{"formula": "the fourth intermediate in the aqueous cleavage of the Ta-O bond of TaO(OH)2-OTaO(OH)2 (a cluster model of Ta2O5) by HF2⁻", "case": "3 further explicit waters, etchant at 1 mol/L, a path on which the metal first binds the new group; at this point: with the bond whole and a new group other than water on the metal", "xc": "ωB97M-V/SMD//B3LYP-D4", "Wiberg index of the scissile Ta–O bond to the leaving group": 0.46, "IAO charge on the central Ta atom [e]": 2.06, "leaving O atom charge (IAO) [e]": -0.82}